Calculated properties

According to PBE, the Ta_Hf defect in monoclinic hafnia (P2₁/c, no. 14) (x_Ta = 12.5%) has a cell parameter a of 5.156 angstrom, a b lattice parameter of 5.193 angstrom, a c of 5.350 angstrom, an average bond length at the dopant site (7 nearest neighbors) of 2.128 angstrom and a relative change in volume per atom of -0.695 %.

At the PBE level, the As_Ge defect (next to 1 Si and 3 Sn) in ordered Si₀.₅Ge₀.₃Sn₀.₂ (R3m, no. 160) (x_As = 16.7%) shows a cell parameter a of 4.084 angstrom, a c of 50.52 angstrom, an average bond length at the dopant site (4 nearest neighbors) of 2.619 angstrom and a relative change in volume per atom of 0.460 %.